Computed values

RPBE on r2SCAN geometries gives Ag on W's site in amorphous Ru46W28N26 (mean over sites) (remark: not checked against measurements; a learned potential made the glass; some hops end in hardly any well; only 2 sites gave a value; sites were chosen for an easy hop of the host's atom) a hopping barrier to a neighbouring vacant W site of 0.96 eV and a Q − Q_self for the vacancy hop, with W as the self-diffusing atom (barrier difference less binding) of -0.12 eV.
PBEsol on r2SCAN geometries predicts that vanadium in place of an tungsten atom in amorphous W36Si14N50 (mean across local environments, one per site) (remark: not checked against measurements; a learned potential made the glass; sites were chosen for an easy hop of the host's atom) has a hopping barrier to a neighbouring vacant W site of 1.03 eV.
RPBE on r2SCAN geometries predicts that Li on W's site in amorphous W39Si23N38 (mean over sites) (remark: not checked against measurements; a learned potential made the glass; sites were chosen for an easy hop of the host's atom) has a hopping barrier to a neighbouring vacant W site of 0.23 eV.
PBEsol on r2SCAN geometries predicts that gallium in place of an tungsten atom in amorphous Ru46W28N26 (mean across local environments, one per site) (remark: not checked against measurements; a learned potential made the glass; some hops end in hardly any well; only 2 sites gave a value; sites were chosen for an easy hop of the host's atom) has a hopping barrier to a neighbouring vacant W site of 0.40 eV.